First-principles data

## Al₂InP₂As (space group P3m1, trigonal), under biaxial strain of +1.5% in the (10-10) plane
B1WC results
calculated bandgap: 1.4 eV